Calculated properties

| compound | symmetry | case | method | remark | result |
|---|---|---|---|---|---|
| Ga2AlPAs2 | No. 119 | +1.6% biaxial strain in the (001) plane | DD-r2SCANH | - | calculated smallest valence-to-conduction band gap at the same k-point 1.968 eV |
| SrAu2P | I-4m2 | - | DFT (PBEsol) | without LO-TO splitting | highest-frequency Γ mode without LO–TO splitting 327 cm-1 |
| Ru3Ni | No. 187 | - | PET-OMat-S (machine-learned potential) | without LO-TO splitting | highest-frequency Γ mode without LO–TO splitting 272 cm-1 |
| Ca2Pd2Si | No. 71 | - | DFT (PBEsol) | - | bulk modulus 77 GPa |
| Hg7S6Se | No. 160 | - | DFT (PBEsol) | - | volume 25.8 Å³ per atom |
| NaIn2GaF6 | No. 225 | - | DFT-LDA | - | Poisson's ratio (Voigt–Reuss–Hill average) 0.370; speed of sound (longitudinal, polycrystalline) 4.001 km s⁻¹; vt (polycrystal) 1.819 km s⁻¹; elastic Debye temperature θD 254.3 K |
| Mg6HfZr2In3 | No. 12 | - | DFT (PBEsol) | - | speed of sound (longitudinal, polycrystalline) 4.876 km s⁻¹; vt (polycrystal) 2.880 km s⁻¹; elastic Debye temperature θD 345.2 K |
| Nb2Re3 | No. 12 | - | mBEEF | - | formation enthalpy -0.08 eV per atom |